We ran optB88-vdW on the point defect V_Mo[0] (site 3 of 3) in a sheet of NbMo₃S₈ (36-atom host supercell) and found that its mean density of states in a window of roughly ±0.4 eV centred on E_F is 0.397 states/eV per atom.
We ran r²SCAN+SOC on NiAl₂ [No. 139] and found that its mean density of states in a window of roughly ±0.4 eV centred on E_F is 0.370 states/eV per atom.
When the point defect Pb_Pd in δ-Pd₂Al₃ [No. 164] (with 3.57% lead) is calculated with MS-B86bl, the mean density of states in a window of roughly ±0.4 eV centred on E_F is 0.220 states/eV per atom.
We ran r²SCAN+SOC on the point defect Hᵢ[0] in Ba₅InAl₅ [No. 187] (33-atom host supercell) and found that its mean density of states in a window of roughly ±0.4 eV centred on E_F is 0.553 states/eV per atom.
We ran r²SCAN+D3(BJ) on the point defect S_Se in Sb₃Se₂ [No. 166] (substitution level 1/14) and found that its mean density of states in a window of roughly ±0.4 eV centred on E_F is 0.490 states/eV per atom.
We ran r²SCAN+D3(BJ) on YPt₂Cu [No. 123] and found that its mean density of states in a window of roughly ±0.4 eV centred on E_F is 0.157 states/eV per atom.
When the point defect V_Al[0] (next to 6 Al, 2 Cu, 3 Mo and 1 W) in WMo₃Cu₂Al₁₀ [No. 65] (32-atom host supercell) is calculated with HISS, the mean density of states in a window of roughly ±0.4 eV centred on E_F is 0.285 states/eV per atom.
We ran DFT-PBEsol on the point defect Y_Sr (16-fold site) in Sr₃Ag₁₁ [No. 12] (substitution level 1/6) and found that its mean density of states in a window of roughly ±0.4 eV centred on E_F is 0.376 states/eV per atom.
We ran hybrid DFT (HSE06) on the point defect Ga_Al in SrRhAl₄Si₂ [No. 123] (substitution level 1/16) and found that its mean density of states in a window of roughly ±0.4 eV centred on E_F is 0.183 states/eV per atom.
When the point defect Sb_Sn in PdAuSn₄ [No. 123] (substitution level 1/16) is calculated with hybrid DFT (HSE06), the mean density of states in a window of roughly ±0.4 eV centred on E_F is 0.380 states/eV per atom.
When ScZrNi₄Al₂ [No. 187] is calculated with DFT (r2SCAN), the mean density of states in a window of roughly ±0.4 eV centred on E_F is 0.632 states/eV per atom.
When V₄Ru₄Ni₅ [No. 87] is calculated with hybrid DFT (HSE06), the mean density of states in a window of roughly ±0.4 eV centred on E_F is 0.584 states/eV per atom.